tetragonal CrB
functional: GGA-PBEsol
heat of formation: -0.6 eV/atom
lab value: CrB (orthorhombic, Cmcm): formation enthalpy -75.4 kJ/mol

(010) HfMoP₂ surface (Imm2), t_film = 5.1 Å
functional: GGA-PBE
WF: 4.3 eV

ordered AlP₀.₂₅As₀.₇₅ (R3m), O dopant on a P site, 1 out of 4
functional: SevenNet-l3i5 (machine-learned potential)
ΔE_sub: -1.2 eV

Mg2GeSiO6 (R3), Al substituting for Ge, 1 in 4
functional: GGA-PBE
total spin moment per cell: 1 μB
maximum atom-resolved spin moment: 0.080 μB